Simulation summary

O substituting for N (site 2 of 3) in B6N5P in R3 (1 in 20) was studied in SCAN, where its cell spin magnetic moment equals 1 μB and its largest single-site spin moment (m_max) equals 0.410 μB.
A (11-20) slab of MgCdZnTe3 in P3m1 (slab thickness = 6.8 Å) was studied in WC (remark: doubtful: it includes the strain energy of another functional's geometry), where its E_surf equals 0.35 J/m2.
Within DFT-PBEsol, C substituting for N (next to 1 Nb and 5 Zr) in Zr3NbN4 in Cmmm (1 in 16) is found to have a unit-cell parameter a of 6.380 angstrom, a cell length b of 9.021 angstrom, a c of 3.198 angstrom, a ⟨d⟩ from the doped site to its 6 NNs of 2.245 angstrom and a lattice volume change on a per-atom basis of 0.496 %.
Within vdW-DF-cx, Au3In in Pmmn is found to have a calculated electronic band gap of 0.00 eV.